the second transition state in the aqueous cleavage of the Si-O bond of Si(OH)3-OSi(CH3)3 (a cluster model of a silylated oxide or low-k film) by H3PO4 (3 further explicit waters, etchant at 1 mol/L, associative path; at this point: H transfer) was studied in B3LYP-D4/C-PCM, where its Si-O distance (bond to the leaving group) equals 1.636 Å and its magnitude of the imaginary frequency equals 479 cm-1.